Simulation summary

crystal	case	method	remark	result
amorphous InGaZnO4 (cooled at 270 K/ps)	nearest metal to an H on metal at interstitial H (charge -1)	HSE06 ΔSCF on r2SCAN geometries	not checked against measurements; a learned potential made the glass; some sites aren't minima in HSE06; some sites include a lasting rearrangement of the glass; most sites probably have a lower form	scatter (1σ) of the core-level Zn 2p binding-energy shift (over 14 sites where that is Zn) 0.35 eV
aqueous species Al(C$_2$H$_4$O$_7$P$_2$)(H$_2$O)$_4$⁻	octahedral, singlet, ligand bound by 2 phosphoryl O, protonated at alcohol O; ligand, in any protonation state: 1-hydroxyethane-1,1-diphosphonate	ωB97M-V/SMD//B3LYP-D4 with 12 explicit outer waters	-	total intrinsic atomic orbital charge on the outer waters 0.00 e
CHCO(a) → CH(a) + CO(a) on the ruthenium (10$\bar{1}$5) surface	-	RPBE//rev-vdW-DF2	not checked against measurements	reaction energy (each species adsorbed separately) -0.68 eV
B- and P-doped silica glass with B:P:Si = 3:2:14 (simulated as Si$_{28}$B$_6$P$_4$O$_{75}$)	reaction P=O + NH3 → P(NH2)-OH of one molecule with one P=O bond, one typical 1.45 Å bond, attacked P center with r_P–O = 1.45/1.56/1.56/1.58 Å, O of P=O coordinated by 1 P	transition-state theory on r2SCAN+rVV10	not checked against measurements; the glass is a bond-switching model; other bonds change too; includes the molecule's move from another atom, where it may react more easily; no tunnelling or back reaction	log10 of the prefactor in s⁻¹ (including the zero-point term, 25 °C) 15.9; log10 of the rate constant in s⁻¹ (once the molecule is beside the bond, 400 °C) 3.8; log10 of the prefactor in s⁻¹ (including the zero-point term, 400 °C) 14.5; log10 of the rate constant in s⁻¹ (once the molecule is beside the bond, 900 °C) 8.0; log10 of the prefactor in s⁻¹ (including the zero-point term, 900 °C) 14.2